1. unsupported (101) slab of rutile TiO2 (space group P42/mnm) containing 6 cation layers, bare slab subjected to a biaxial strain of -2%: HSE06 on r²SCAN+rVV10 geometries (remark: not checked against measurements; these methods wrongly put other TiO2 phases below rutile) energy relative to the bulk rutile (P42/mnm) phase without strain 314.4 meV per cation, energy of the equally strained crystal that it was cut from relative to the bulk rutile (P42/mnm) phase without strain 28.0 meV per cation